WC run on ZrSi3O8 [C2] finished: computed band gap E_g = 5.4 eV
SevenNet-l3i5 (machine-learned potential) run on LiZrNbCo [Pmm2] (remark: doubtful: it relaxed to a cell whose proportions differ from the given one's by over 8%) finished: mean atomic volume = 17 Å^3/atom
GFN1-xTB (tight binding) run on Ge3C [P63mc] finished: lowest zone-centre optic mode frequency (negative when imaginary) = 42.37 cm⁻¹
DFT (LDA) run on GaAl2AsSb2 [Cm] (remark: without LO-TO splitting) finished: maximum zone-center phonon frequency (no LO-TO splitting) = 347 cm⁻¹
DFT-PBEsol run on ordered Ga0.5Al0.5BN2 [Cm], -2.4% biaxial strain in the (001) plane finished: computed smallest direct gap = 3.699 eV
HSE06@PBE run on YAlSe3 [R32] finished: computed smallest direct gap = 2.110 eV
DFT-r2SCAN run on CsRb2CoF5 [P4/mbm] finished: largest on-site spin moment = 2.700 μ_B
PBE+SOC run on CsF [P63/mmc] finished: isotropic shear modulus μ (Hill approximation) = 4.18 GPa, Hill-averaged Young's modulus = 11.68 GPa, relative energy (rocksalt phase = 0) = 37.23 meV/atom, Poisson's ratio (Voigt–Reuss–Hill average) = 0.398; vs observed: CsF (NaCl structure, Fm-3m): shear modulus = 9.61 GPa (polycrystal, 298 K, Voigt-Reuss-Hill average of single-crystal constants, from single-crystal elastic constants), Young's modulus = 25.41 GPa (polycrystal, 298 K, Voigt-Reuss-Hill average of single-crystal constants, from single-crystal elastic constants), Poisson's ratio = 0.323 (polycrystal, 298 K, Voigt-Reuss-Hill average of single-crystal constants, from single-crystal elastic constants)